Formula, Space group, Method, Result
Zr2Pt2Zn15, R-3m, r2SCAN meta-GGA, interband contribution to ε2 at 3 eV 18; interband contribution to ε2 at 5 eV 8.3
trigonal Ti3VGa2, #164, r2SCAN meta-GGA, interband contribution to ε2 at 3 eV 19; interband contribution to ε2 at 5 eV 7.3
rhombohedral Ca3Ni7Zn2, #166, r2SCAN meta-GGA, interband contribution to ε2 at 3 eV 8.1; interband contribution to ε2 at 5 eV 4.9
tetragonal ScRhPtGa, #119, r2SCAN meta-GGA, interband contribution to ε2 at 3 eV 12; interband contribution to ε2 at 5 eV 11
tetragonal Y4PdZn3, #123, r2SCAN meta-GGA, interband contribution to ε2 at 3 eV 11; interband contribution to ε2 at 5 eV 6.3
tetragonal MnPd7As2, #139, r2SCAN meta-GGA, interband contribution to ε2 at 0.5 eV 69; interband contribution to ε2 at 0.75 eV 33; interband contribution to ε2 at 1 eV 26; interband contribution to ε2 at 1.25 eV 25; interband contribution to ε2 at 1.5 eV 24; interband contribution to ε2 at 2 eV 20
cubic YPd2Sb, #225, r2SCAN meta-GGA, interband contribution to ε2 at 3 eV 6.7; interband contribution to ε2 at 5 eV 11
ZrTaIr2, Pmma, r2SCAN meta-GGA, interband contribution to ε2 at 3 eV 19; interband contribution to ε2 at 5 eV 14
cubic V4Al41, #216, r2SCAN meta-GGA, interband contribution to ε2 at 0.5 eV 91; interband contribution to ε2 at 0.75 eV 86; interband contribution to ε2 at 1 eV 91; interband contribution to ε2 at 1.25 eV 79; interband contribution to ε2 at 1.5 eV 60; interband contribution to ε2 at 2 eV 44
La2NiAgC, P4/mmm, r2SCAN meta-GGA, interband contribution to ε2 at 3 eV 6.7; interband contribution to ε2 at 5 eV 4.9
tetragonal La2Au4Ga3Si, #115, r2SCAN meta-GGA, interband contribution to ε2 at 3 eV 9.1; interband contribution to ε2 at 5 eV 7.2
MgPd2Al, P4/mmm, r2SCAN meta-GGA, interband contribution to ε2 at 3 eV 6.0; interband contribution to ε2 at 5 eV 5.6
ScTi2Pd8, C2/m, r2SCAN meta-GGA, interband contribution to ε2 at 0.5 eV 66; interband contribution to ε2 at 0.75 eV 48; interband contribution to ε2 at 1 eV 36; interband contribution to ε2 at 1.25 eV 29; interband contribution to ε2 at 1.5 eV 27; interband contribution to ε2 at 2 eV 26
tetragonal La5Sb2NSe, #123, r²SCAN+rVV10, interband contribution to ε2 at 3 eV 7.3; interband contribution to ε2 at 5 eV 9.3
monoclinic ZrPd2Au6, #12, r2SCAN meta-GGA, interband contribution to ε2 at 3 eV 16; interband contribution to ε2 at 5 eV 6.4
Ti4GaSi, P4/mcc, r2SCAN meta-GGA, interband contribution to ε2 at 0.5 eV 55; interband contribution to ε2 at 0.75 eV 42; interband contribution to ε2 at 1 eV 30; interband contribution to ε2 at 1.25 eV 25; interband contribution to ε2 at 1.5 eV 22; interband contribution to ε2 at 2 eV 21
orthorhombic Zn3Al13, #38, r2SCAN meta-GGA, interband contribution to ε2 at 3 eV 7.9; interband contribution to ε2 at 5 eV 1.4
tetragonal Sc2HfIr3, #123, r2SCAN meta-GGA, interband contribution to ε2 at 0.5 eV 35; interband contribution to ε2 at 0.75 eV 35; interband contribution to ε2 at 1 eV 30; interband contribution to ε2 at 1.25 eV 29; interband contribution to ε2 at 1.5 eV 29; interband contribution to ε2 at 2 eV 14
orthorhombic Y4AgSe3, #65, r2SCAN meta-GGA, interband contribution to ε2 at 0.5 eV 37; interband contribution to ε2 at 0.75 eV 27; interband contribution to ε2 at 1 eV 26; interband contribution to ε2 at 1.25 eV 17; interband contribution to ε2 at 1.5 eV 12; interband contribution to ε2 at 2 eV 10
orthorhombic AgNTe2, #65, r²SCAN+rVV10, interband contribution to ε2 at 3 eV 2.1; interband contribution to ε2 at 5 eV 3.9
orthorhombic Sr2Pd3Ga5, #72, r2SCAN meta-GGA, interband contribution to ε2 at 0.5 eV 92; interband contribution to ε2 at 0.75 eV 62; interband contribution to ε2 at 1 eV 43; interband contribution to ε2 at 1.25 eV 34; interband contribution to ε2 at 1.5 eV 24; interband contribution to ε2 at 2 eV 11
Mg3CuZn2, Cmcm, r2SCAN meta-GGA, interband contribution to ε2 at 0.5 eV 122; interband contribution to ε2 at 0.75 eV 91; interband contribution to ε2 at 1 eV 75; interband contribution to ε2 at 1.25 eV 52; interband contribution to ε2 at 1.5 eV 35; interband contribution to ε2 at 2 eV 18
tetragonal TiMo2Ga2, #127, r2SCAN meta-GGA, interband contribution to ε2 at 3 eV 18; interband contribution to ε2 at 5 eV 12
hexagonal Pd6GeSi2, #189, r2SCAN meta-GGA, interband contribution to ε2 at 0.5 eV 12; interband contribution to ε2 at 0.75 eV 21; interband contribution to ε2 at 1 eV 16; interband contribution to ε2 at 1.25 eV 20; interband contribution to ε2 at 1.5 eV 21; interband contribution to ε2 at 2 eV 21
tetragonal La2ScPt3Sn4, #115, r2SCAN meta-GGA, interband contribution to ε2 at 0.5 eV 47; interband contribution to ε2 at 0.75 eV 26; interband contribution to ε2 at 1 eV 21; interband contribution to ε2 at 1.25 eV 20; interband contribution to ε2 at 1.5 eV 21; interband contribution to ε2 at 2 eV 15
CaPdZnAl, R3m, r2SCAN meta-GGA, interband contribution to ε2 at 0.5 eV 34; interband contribution to ε2 at 0.75 eV 24; interband contribution to ε2 at 1 eV 19; interband contribution to ε2 at 1.25 eV 11; interband contribution to ε2 at 1.5 eV 11; interband contribution to ε2 at 2 eV 5.8
Y3SnTe2, Immm, r²SCAN+rVV10, interband contribution to ε2 at 0.5 eV 3.6; interband contribution to ε2 at 0.75 eV 1.9; interband contribution to ε2 at 1 eV 3.0; interband contribution to ε2 at 1.25 eV 4.7; interband contribution to ε2 at 1.5 eV 7.1; interband contribution to ε2 at 2 eV 10
trigonal Hf2Pd4In3, #164, r2SCAN meta-GGA, interband contribution to ε2 at 0.5 eV 44; interband contribution to ε2 at 0.75 eV 35; interband contribution to ε2 at 1 eV 39; interband contribution to ε2 at 1.25 eV 31; interband contribution to ε2 at 1.5 eV 19; interband contribution to ε2 at 2 eV 14
trigonal LaMgAg2In2, #164, r2SCAN meta-GGA, interband contribution to ε2 at 0.5 eV 59; interband contribution to ε2 at 0.75 eV 49; interband contribution to ε2 at 1 eV 25; interband contribution to ε2 at 1.25 eV 19; interband contribution to ε2 at 1.5 eV 14; interband contribution to ε2 at 2 eV 15
NiAl6Si2, P-62m, r2SCAN meta-GGA, interband contribution to ε2 at 0.5 eV 56; interband contribution to ε2 at 0.75 eV 60; interband contribution to ε2 at 1 eV 48; interband contribution to ε2 at 1.25 eV 42; interband contribution to ε2 at 1.5 eV 49; interband contribution to ε2 at 2 eV 46
orthorhombic LaCoRu, #74, r2SCAN meta-GGA, interband contribution to ε2 at 0.5 eV 51; interband contribution to ε2 at 0.75 eV 38; interband contribution to ε2 at 1 eV 34; interband contribution to ε2 at 1.25 eV 36; interband contribution to ε2 at 1.5 eV 35; interband contribution to ε2 at 2 eV 30
tetragonal UPd5Al2, #139, r2SCAN meta-GGA, interband contribution to ε2 at 3 eV 16; interband contribution to ε2 at 5 eV 9.4